Ti2FePdSb2 [I-42d, No. 122] was studied in DD-RSH-CAM, where its calculated band-gap energy equals 0.93 eV.